Computed values

formula  space group  system  theory  remark  vacuum work function [eV]
VMoRu(001) surface  P4/nmm  t_film = 9.2 Å  DFT-r2SCAN  -  4.0
VIr₂(001) surface  I4₁/amd  t_film = 11.5 Å  DFT-r2SCAN  -  5.1
La₂PtSi₂(010) surface  C2/m  t_film = 8.6 Å  DFT-PBEsol  -  3.4
MoPt₂(100) surface  Immm  t_film = 8.2 Å  DFT-HSE06  -  4.9
Co₂ZnGe(110) surface  P4/mmm  t_film = 8.0 Å  HISS  -  4.7
Hf₂PdCu₂(101) surface  P4/mbm  t_film = 12.3 Å  DFT-PBEsol  -  3.8
RhZn2Ga  P21/m  (010) surface, 6.2 Å film  TM  -  4.6
Zr3Ti2Zn  -  (110) film, about 9 Å thick, with Mn for the outermost Ti  DFT-r2SCAN  -  3.5
TaW₅(110) surface  C2/m  t_film = 9.0 Å  DFT-r2SCAN  -  4.1
Co₅Ni(101̄0) surface  P6̄2m  t_film = 7.4 Å  DFT-r2SCAN  -  4.4
Mg3Si2  P43212  (100) surface, 5.2 Å film  MS-PBEl  -  3.7
Sc3SiN  -  (100) film, about 9 Å thick (on the ordered crystal's own axes)  MS0  -  2.4
Ti₂Ni(001) surface  I4/mmm  t_film = 14.4 Å  DFT-PBEsol  -  3.9
MnAlTe4  P2/m  sheet, 1 layer  rev-vdW-DF2+SOC  -  5.3
LaScP₂(101̄0) surface  R3̄m  t_film = 11.5 Å  DFT (LDA)  -  3.3
Sc3AuAl2  P4/mmm  (110) surface, 9.6 Å film  DFT-PBEsol  -  3.7
ScAlGe  P4/nmm  (100) surface, 3.9 Å film  BEEF-vdW  -  4.1
Ba₂IrPdIn₄(010) surface  Amm2  t_film = 11.3 Å  DFT-HSE06  -  3.4
YbPt₂B(112̄0) surface  P6₂22  t_film = 8.9 Å  DFT-HSE06  -  3.9
Ti₄Nb₂CN₅(100) surface  C2/m  t_film = 4.5 Å  DFT-r2SCAN  -  3.0
ReGaSi(110) surface  P4/nmm  t_film = 11.2 Å  DFT-PBEsol  -  4.4
TaVGe(010) surface  Pnma  t_film = 6.8 Å  DFT-r2SCAN  -  4.2
Ba₈La(100) surface  I4/mmm  t_film = 12.6 Å  r2SCAN+SOC  -  2.4
TaMnPt₂(100) surface  I4/mmm  t_film = 7.7 Å  DFT (LDA)  -  4.9
TaMoNiAl(110) surface  F4̄3m  t_film = 4.3 Å  DFT-r2SCAN  -  4.4
TaVB₃(001) surface  Cmcm  t_film = 6.1 Å  DFT-r2SCAN  -  4.7
W₂Al₅(100) surface  P4/mbm  t_film = 18.2 Å  optB86b-vdW  -  4.7
VNbCSn(112̄0) surface  P6̄m2  t_film = 7.9 Å  DFT-PBEsol  -  4.0
Ti₂Rh₃  -  film, in (001) orientation,, ~8 Å thick, outermost Rh replaced by Co  DFT-r2SCAN  doubtful  4.5
Pd₂AuZn  -  film, in (110) orientation,, ~9 Å thick, outermost Au replaced by Ag  DFT (LDA)  -  4.9
Ir4Co5  I4/mmm  (100) surface, 7.7 Å film  DFT (LDA)  -  4.4
Mg4LaIr2  P42/mnm  (100) surface, 8.4 Å film  DFT-r2SCAN  -  3.7